First-principles data

CaY3In4 in No. 166; r2SCAN+rVV10; modulus of rigidity: 27 GPa; Young's modulus: 69 GPa
Y5Re2O12 in No. 12; DFT-r2SCAN; modulus of rigidity: 80 GPa; Young's modulus: 209 GPa